{"formula": "a shorted capacitor of polar (Pca21) ZrO2 (111) between Ru(0001) electrodes", "case": "6 cation planes thick, hcp Ru strained to fit the film, abrupt single-domain model, polarization counted from cubic fluorite, with 1 O added for each outermost cation at its top interface, polarized away from the top interface", "xc": "r2SCAN+rVV10", "remark": "not checked against measurements; includes any change in the interface's reconstruction", "formation energy of the O-rich interface from the stoichiometric one, referenced to O₂ at 0 K without correction [eV per O added]": -2.35}